Simulation summary

formula  system  method  remark  result
low-density non-crystalline InGaZnO4 (mass density 5.53 g/cm³)  In atom (bonded to 4 O; to 5 O without the defect; 3.31 Å from the defect) at an O vacancy with one H 2.7 Å away (charge -1; as H on metal; the missing O was bonded to 2 In and 1 Zn; the metals nearest to the vacant site are Zn at 1.7 Å, In at 1.7 Å, In at 2.3 Å, Zn at 3.2 Å and In at 3.3 Å)  LAK on r2SCAN geometries  such values missed their lab check, which had only other elements; a learned potential made the glass; metals trap two of the electrons, and in HSE06 such forms are almost never as stable as charge +1; the sign means little, as η is near 1  indium-115 quadrupolar coupling C_Q -232 MHz
amorphous In-Ga-Zn oxide (In:Ga:Zn = 4:1:1)  In atom (bonded to 6 O at 2.15 to 2.25 Å), defect-free, quenched sample 7  r2SCAN meta-GGA  such values missed their lab check, which had only other elements; a learned potential made the glass  indium-115 quadrupolar coupling C_Q 168 MHz; η (EFG) 0.84
amorphous In2O3  In atom (bonded to 6 O; 3.51 Å from the defect) at an O vacancy holding one H (charge +1; as H on metal; the missing O was bonded to 4 In; nearest metals In at 2.3 Å, In at 2.4 Å, In at 2.5 Å, In at 2.6 Å and In at 3.5 Å)  r2SCAN meta-GGA  such values missed their lab check, which had only other elements; a learned potential made the glass  indium-115 quadrupolar coupling C_Q -167 MHz; η (EFG) 0.20
amorphous phase of In-Ga-Zn-O with 3:1:1 cation stoichiometry  In atom (neighbours O at 2.04, 2.16, 2.39 and 2.51 Å; H at 1.73 Å; nearest metal In at 3.19 Å; 1.73 Å from the defect) at an O vacancy holding one H (charge -1; as H on metal; the missing O was bonded to 2 In and 1 Ga; nearest metals In at 2.0 Å, Ga at 2.2 Å, In at 2.3 Å, In at 3.4 Å and Ga at 3.6 Å)  HSE06 on r2SCAN geometries  such values missed their lab check, which had only other elements; a learned potential made the glass; metals trap two of the electrons, and in HSE06 such forms are almost never as stable as charge +1  indium-115 quadrupolar coupling C_Q 459 MHz; η (EFG) 0.89